According to HSE06, a substitutional iridium atom in C (carbon) [Fd-3m] (charge 0, spin 1/2, about C3v symmetry, nucleus: C with 4 C at 1.52 to 1.55 Å, 4.01 Å from the atom with the most spin, mean of 3 alike) has an isotropic ¹³C hyperfine coupling constant of 15.6 MHz, a dipolar ¹³C hyperfine coupling constant T (A∥ = a_iso + 2T) of 1.41 MHz, a spin density integrated over the atom's Voronoi cell of 0.011 electrons, a l = 0 projected spin population in the atom's PAW sphere of 0.002 electrons and a N_p↑ − N_p↓ in the atom's PAW sphere of 0.006 electrons.

According to r²SCAN on HSE06 geometries, silicon-site scandium in 4H-silicon carbide (4H polytype, charge 0, spin 1/2, on the quasi-cubic site of Si, about Cs symmetry, nucleus: C with 3 Si at 1.83 to 1.84 Å and 1 Sc at 2.11 Å, 3.57 Å from the atom with the most spin, mean of 2 alike) (remark: in a test radical the isotropic part was over 25% off the all-electron value) has an isotropic ¹³C hyperfine coupling constant of 4.53 MHz and a dipolar ¹³C hyperfine coupling constant T (A∥ = a_iso + 2T) of 4.75 MHz.